Simulation summary

Formula & Symmetry & Case & Functional & Remark & Result \\
\hline
AgSbS₃ & C2/m & - & HSE & - & theoretical E_gap 0.0 eV \\
Ta₇Mo & I4/mmm & (100) slab, thickness t = 4.6 Å & SevenNet-0 (machine-learned potential) & - & surface energy 2.2 J/m² \\
TaW₂Mo₂ & R3̄m & (101̄1) slab, thickness t = 11.2 Å & r2SCAN+SOC & - & surface energy 3.9 J/m² \\
La₂IrAu₃Ga₄ & P4̄m2 & neutral Au-on-Ga antisite defect (site 2 of 3), periodic cell with 30 atoms & r2SCAN+rVV10 & - & density of states N(E) averaged over approximately EF ± 0.4 eV 0.526 states/eV per atom \\
EuFeO₃ & Pnma & - & GGA-PBEsol & not the ground state & density of states N(E) averaged over approximately EF ± 0.4 eV 1.769 states/eV per atom; spin polarisation in the vicinity of the Fermi level 58.67 %; maximum local spin moment 6.343 Bohr magnetons \\
BaNiSi & P4/nmm & (100) slab, thickness t = 8.0 Å & r²SCAN & - & surface energy 0.8 J/m² \\
RuPdAs & F4̄3m & (110) slab, thickness t = 6.1 Å & r²SCAN & - & work function φ 4.8 eV \\
Ni₄Cu₅ & I4/mmm & (110) slab, thickness t = 10.5 Å & r²SCAN & - & nearest-neighbor distance averaged over all atoms 2.449 angstrom; separation of the film's two opposite outermost atomic planes 8.872 angstrom; shortest interatomic distance 2.392 angstrom \\
BiSO₃F & P2₁/m & (010) slab, thickness t = 7.1 Å & LDA & - & electron affinity χ 3.4 eV \\
KPrS2 & R-3m & - & HSE & - & theoretical E_gap 0.0 eV \\
β-magnesium orthosilicate & - & substitutional Bi on the Si site, on 1 of 4 sublattice sites & r²SCAN & - & total magnetic moment per cell 1 Bohr magnetons; maximum local spin moment 0.270 Bohr magnetons \\
Y8Bi3SbTe4 & R-3m & neutral Te vacancy (site 1 of 2), 32-atom cell & LDA & - & density of states N(E) averaged over approximately EF ± 0.4 eV 0.449 states/eV per atom \\
Ti₂MoGe₂ & P4/mbm & (100) slab, thickness t = 13.2 Å & SevenNet-0 (machine-learned potential) & - & surface energy 2.0 J/m² \\
La₄IrO₇ & C2/m & substitutional Ba on the La site (8-fold site), on 1 of 12 sublattice sites & GGA-PBEsol & - & density of states N(E) averaged over approximately EF ± 0.4 eV 0.325 states/eV per atom \\
TiPdGe & P6̄2m & substitutional Hf on the Ti site, x_Hf = 16.7% & HSE & - & density of states N(E) averaged over approximately EF ± 0.4 eV 0.321 states/eV per atom \\
TaW₂Mo₈ & C2/m & (001) slab, thickness t = 17.8 Å & LDA & - & work function φ 3.9 eV \\
HgZn₂S₃ & Fdd2 & (010) slab, thickness t = 17.6 Å & HSE & - & theoretical E_gap 2.4 eV \\
Ta₄InSe₄S₄ & F4̄3m & (001) slab, thickness t = 10.4 Å & HSE & doubtful: it includes the strain energy of another functional's geometry & surface energy 0.2 J/m² \\
V₂GaC & P6₃/mmc & substitutional Nb on the Ga site, on 1 of 8 sublattice sites & r²SCAN & - & substitution energy 0.7 eV \\
La6SiGe2Se3 & P-1 & P substituting for Ge, 1 in 6 & r2SCAN+rVV10 & - & theoretical occupied-unoccupied gap 0.000 eV \\
Pt₂NiCu₃ & - & film, in (001) orientation,, approximately 11 Å thick, indexed in the ordered unit cell, with Fe on the outermost Cu sites & HSE & doubtful & density of states N(E) averaged over approximately EF ± 0.2 eV 0.314 states/eV per atom; spin polarisation in the vicinity of the Fermi level -38.48 % \\
LaRuAsO & P4/nmm & substitutional Zr on the La site, x_Zr = 25% & r2SCAN+SOC & - & density of states N(E) averaged over approximately EF ± 0.4 eV 0.231 states/eV per atom \\
Nb₂Sn₂Te₅SSe₂ & Cm & - & rev-vdW-DF2 & - & formation energy -0.4 eV per atom \\
NaLiSn₂Br₆ & R3 & substitutional Ga on the Sn site (site 1 of 2), on 1 of 6 sublattice sites & GGA-PBEsol & doubtful: the moment doesn't fit the electron count, so bands are partly filled on this k-mesh & total magnetic moment per cell 0.556 Bohr magnetons; maximum local spin moment 0.175 Bohr magnetons \\